crystal & case & theory & remark & log10 θeq of the intact molecule at 250 °C, neglecting reactions \\
\hline
bare (100) face of TiN & RuO4 adsorbed on a full inhibitor layer of trimethoxy(propyl)silane (bound by Si(nPr)(OMe)3 → SiC5H13O2* + CH3O*; 1.7 per nm²), cell footprint 1.78 nm², gas pressure set to 10 Pa & transition-state theory on optB88-vdW//r2SCAN+rVV10 & not checked against measurements; with estimated vibrations & 0.0 \\